Calculated properties

Formula; System; Functional; Remark; Result
(0001) face of beta-Si₃N₄ bearing 6.0 chlorine atoms and 6.0 NH groups per square nanometer; "etch step (*N)SiCl3 + HF(g) → *NH + SiCl3F(g) (HF breaking the last Si-N back bond; once the site has reacted with 2 HCl), 1.50 nm² cell"; HSE06-D3(BJ)//r2SCAN+rVV10; "includes the strain of a crowded layer; one edge is a state of the slab's back"; "computed energy gap Eg of the thin slab with its surface states prior to the reaction 5.02 eV; vacuum-aligned HOMO level of the starting slab -7.13 eV; energy of the lowest unoccupied state of the initial slab, referenced to vacuum -2.11 eV; computed E_gap (thin slab, incl. surface states, TS) 4.99 eV; computed post-step slab gap (thin slab, incl. surface states, free of gaseous products) 5.00 eV; E_HOMO − E_vac of the slab (after the step, any gaseous product desorbed) -6.90 eV"
α-cristobalite SiO2(101) with 4.9 single silanols per nm²; "reaction La-O-H* + GaMe3 → La-O-GaMe2* + CH4 (next cycle's ligand exchange; following O-H* + LaCp3 → O-La(C5H5)2* + CpH and then O-La(C5H5)2* + H2O → O-La(C5H5)(OH)* + CpH and then O-La(C5H5)(OH)* + H2O → O-La(OH)2* + CpH; the grafted La is bonded to two O and two OH of the surface), 1.63 nm² cell"; r2SCAN+rVV10; the starting surface has a lower form; "computed initial band gap Eg of the thin slab with its surface states 5.70 eV; computed energy gap of the thin slab including surface states at the reaction's saddle point 4.61 eV; computed E_LUMO − E_HOMO of the thin slab after the step (surface states counted, any volatile product removed) 4.81 eV"
hydroxylated monoclinic HfO2(-111), with 2.3 terminal OH and 2.3 bridging OH per nm²; "reaction O-H* + O-AlMe2* → (O)2AlMe* + CH4 (later ligand exchange; following O-H* + AlMe3 → O-AlMe2* + CH4; the grafted Al is bonded to one O and one OH of the surface), 1.31 nm² cell"; HSE06-D3(BJ)//r2SCAN+rVV10; -; "computed initial band gap Eg of the thin slab with its surface states 5.36 eV; vacuum-referenced highest occupied level of the unreacted slab -7.18 eV; E_LUMO of the slab vs. vacuum (before the step) -1.82 eV; computed energy gap of the thin slab including surface states at the reaction's saddle point 5.39 eV; computed E_LUMO − E_HOMO of the thin slab after the step (surface states counted, any volatile product removed) 5.49 eV; energy of the slab's highest occupied state with respect to vacuum after reaction and desorption of any gaseous byproduct -7.51 eV"
F-terminated Si₀.₅Ge₀.₅(100)-(2×1) with one F per dimer atom; "etch step (*Ge)(*Si)GeF2 + H(g) → (*Si)GeHF2 + *Ge• (H• breaking the Ge-Ge back bond; once the site has reacted with 1 F2), at a site with one Ge that starts bonded to F at 1.72, F at 1.78, Si at 2.40 and Ge at 2.43 Å, whose 2.43 Å bond breaks, 1.22 nm² cell"; HSE06-D3(BJ)//r2SCAN+rVV10; "its k-points omit Γ, so the gap may be too wide; one random arrangement of the alloy"; "computed energy gap Eg of the thin slab with its surface states prior to the reaction 1.91 eV; vacuum-aligned HOMO level of the starting slab -7.39 eV; energy of the lowest unoccupied state of the initial slab, referenced to vacuum -5.48 eV; computed electronic gap of the thin slab model with surface-bound products, counting surface states 0.94 eV"
(001)-oriented Si with an otherwise Cl-saturated 2×1 surface reconstruction; reaction Ga(CH3)3(g) → Ga(CH3)2* + CH3* (dissociative adsorption) at the two atoms of one dimer (bare Si and bare Si), 2.36 nm² cell; HSE06-D3(BJ)//r2SCAN+rVV10; its k-points omit Γ, so the gap may be too wide; "computed initial band gap Eg of the thin slab with its surface states 1.56 eV; vacuum-referenced highest occupied level of the unreacted slab -6.32 eV; E_LUMO of the slab vs. vacuum (before the step) -4.76 eV; computed E_gap (thin slab, incl. surface states, products adsorbed) 2.28 eV"